Within r²SCAN+rVV10, tricarbonyl(trimethylenemethane)ruthenium adsorbed on a full inhibitor layer of pyridine (bound by pyridine → C5H4N* + ½ H2; 4.7 per nm²) on bare W(110) (1.48 nm² cell) is found to have a shortest H···H distance between the molecule and an inhibitor of 2.07 Å, a Δz of the precursor's Ru from the undisturbed layer's top heavy atom, positive above it of 3.3 Å and a Bader net charge of the adsorbate of -0.02 e.

Within r²SCAN+rVV10, (2,4-dimethylpentadienyl)(ethylcyclopentadienyl)ruthenium adsorbed on a full inhibitor layer of 3-hexyne (bound by hexyne → C6H9* + ½ H2; 3.2 per nm²) on bare Ru(0001) surface (1.57 nm² cell) is found to have a shortest H···H distance between the molecule and an inhibitor of 2.08 Å, a Δz of the precursor's Ru from the undisturbed layer's top heavy atom, positive above it of 2.9 Å and a Bader net charge of the adsorbate of 0.01 e.

Within r²SCAN+rVV10, tricarbonyl(1,3-cyclohexadiene)ruthenium adsorbed on a full inhibitor layer of butanethiol (bound by BuSH → C4H9S* + ½ H2; 5.6 per nm²), less one molecule per cell, on clean (100)-oriented TiN surface (1.78 nm² cell) (remark: the reference layer relaxed to a lower form) is found to have a shortest H···H distance between the molecule and an inhibitor of 2.14 Å, a Δz of the precursor's Ru from the undisturbed layer's top heavy atom, positive above it of 2.2 Å and a Bader net charge of the adsorbate of -0.01 e.

Within r²SCAN+rVV10, tetrakis(dimethylamido)hafnium adsorbed on a full inhibitor layer of benzotriazole (bound by benzotriazole → C6H4N3* + ½ H2; 4.7 per nm²), less one molecule per cell, on bare Cu(111) (1.48 nm² cell) is found to have a shortest H···H distance between the molecule and an inhibitor of 2.19 Å, a Δz of the precursor's Hf from the undisturbed layer's top heavy atom, positive above it of 2.9 Å and a Bader net charge of the adsorbate of -0.01 e.

Within r²SCAN+rVV10, (cyclopentadienyl)tris(dimethylamido)hafnium adsorbed on a full inhibitor layer of butanoic acid (bound by nPrCOOH + OH* → C4H7O2* + H2O; 3.4 per nm²) on amorphous SiO2 with 4.1 OH per 100 Å² of surface (1.45 nm² cell) (remark: one patch of a glass that a learned potential made; the slab has a lower form) is found to have a shortest H···H distance between the molecule and an inhibitor of 2.05 Å, a Δz of the precursor's Hf from the undisturbed layer's top heavy atom, positive above it of 0.1 Å and a Bader net charge of the adsorbate of 0.02 e.

(cyclopentadienyl)tris(dimethylamido)hafnium adsorbed on a full inhibitor layer of 2,2,6,6-tetramethyl-3,5-heptanedione (enol) (bound by Hthd + OH* → C11H19O2* + H2O; 1.7 per nm²) on amorphous HfO2 with 6.7 OH per 100 Å² of surface (1.19 nm² cell) was studied in r²SCAN+rVV10 (remark: one patch of a glass that a learned potential made), where its shortest H···H distance between the molecule and an inhibitor equals 2.19 Å, its Δz of the precursor's Hf from the undisturbed layer's top heavy atom, positive above it equals 1.6 Å and its Bader net charge of the adsorbate equals 0.01 e.